Simulation summary

Formula  System  Functional  Remark  Electric quadrupole coupling constant C_Q of the O-17 nucleus [MHz]
a-InGaZnO$_4$  O atom (bonded to 1 In, 1 Ga and 1 Zn at 1.80 to 2.10 Å), melt-quench model no. 3, without defects  LAK on r2SCAN geometries  such values missed their lab check; a learned potential made the glass  5.11